Computed values

1. wurtzite GaN (P63mc), As on N's site next to Mn on Ga's site, charge +2, spin 1, about C3v symmetry, nucleus: Ga with 4 N at 1.93 to 2.03 Å, 3.26 Å from the atom with the most spin, mean of 6 alike: PBEsol on HSE06 geometries (remark: the isotropic part lacks core polarization) isotropic ⁶⁹Ga hyperfine coupling a 19.3 MHz, axial ⁶⁹Ga hyperfine coupling b (A∥ = a + 2b) 1.23 MHz